PET-OMat-S (machine-learned potential) predicts that Be substituting for Al in InGa2AlAs4 [Amm2] (1 in 4) has a substitutional energy of 0.81 eV.
MGGAC predicts that the point defect N_O (site 1 of 3) in caesium carbonate [P21/c] (on 1 of 12 sublattice sites) has a net spin magnetization integrated over the cell of 1.004 μ_B and a largest single-site spin moment (m_max) of 0.607 μ_B.
PET-OMAD-S (machine-learned potential) predicts that the neutral point defect H_i in Ba3Sc2NbO9 [P-3m1] (30-atom supercell, referenced to the pure elements) has a defect formation energy of -2.08 eV.
PBEsol gives the Ba4SrZn5 (110) surface [P4/mmm] (8.4 Å thick film) a computed E_gap of 0.00 eV.